First-principles data

r2SCAN meta-GGA predicts that an In atom (bonded to 6 O; 2.57 Å from the defect) at an O vacancy holding one H (charge -1; as H on metal; the missing O was bonded to 2 In and 1 Ga; nearest metals Zn at 1.7 Å, In at 2.0 Å, In at 2.5 Å, Zn at 3.0 Å and Ga at 3.5 Å) in melt-quenched amorphous InGaZnO$_4$ (quench rate 270 K/ps) (remark: not checked against measurements; a learned potential made the glass; it may ionize in a larger cell; metals trap two of the electrons, and in HSE06 such forms are almost never as stable as charge +1; without the cell's charged background, about 0.2 eV higher per unit of positive charge; with the core hole its sign may differ) has an initial-state contribution to the In 1s binding energy shift from the average over In atoms in the defect-free film of -0.07 eV and an initial-state In 1s core-level shift (CLS) from the same atom's binding energy in the pristine structure of -0.20 eV.

r2SCAN meta-GGA predicts that an In atom (bonded to 5 O; 3.79 Å from the defect) at an O vacancy holding one H (charge -1; as H on metal; the missing O was bonded to 4 In; nearest metals In at 1.7 Å, In at 1.9 Å, In at 2.2 Å, In at 3.1 Å and In at 3.7 Å) in amorphous oxide with a metal composition of In:Ga:Zn = 10:1:1 (remark: not checked against measurements; a learned potential made the glass; it may ionize in a larger cell; metals trap two of the electrons, and in HSE06 such forms are almost never as stable as charge +1; without the cell's charged background, about 0.2 eV higher per unit of positive charge; with the core hole its sign may differ) has an initial-state contribution to the In 1s binding energy shift from the average over In atoms in the defect-free film of 0.39 eV and an initial-state In 1s core-level shift (CLS) from the same atom's binding energy in the pristine structure of -0.19 eV.

r2SCAN meta-GGA gives an In atom (bonded to 5 O; 3.17 Å from the defect) at an O vacancy (charge +2; the missing O was bonded to 3 In; nearest metals In at 2.1 Å, In at 2.2 Å, In at 2.3 Å, In at 3.2 Å and In at 3.3 Å) in amorphous oxide with a metal composition of In:Ga:Zn = 3:1:1 (remark: not checked against measurements; a learned potential made the glass; without the cell's charged background, about 0.2 eV higher per unit of positive charge; with the core hole its sign may differ) an initial-state contribution to the In 1s binding energy shift from the average over In atoms in the defect-free film of 0.03 eV and an initial-state In 1s core-level shift (CLS) from the same atom's binding energy in the pristine structure of -0.06 eV.

r2SCAN meta-GGA gives an In atom (bonded to 6 O; 2.87 Å from the defect) at interstitial H (charge +1; as a hydroxyl; nearest metals In at 2.7 Å, In at 2.8 Å, In at 2.9 Å, In at 3.0 Å and In at 3.1 Å) in amorphous oxide with a metal composition of In:Ga:Zn = 4:1:1 (remark: not checked against measurements; a learned potential made the glass; includes a lasting rearrangement of the glass; without the cell's charged background, about 0.2 eV higher per unit of positive charge; with the core hole its sign may differ) an initial-state contribution to the In 1s binding energy shift from the average over In atoms in the defect-free film of -0.05 eV and an initial-state In 1s core-level shift (CLS) from the same atom's binding energy in the pristine structure of 0.02 eV.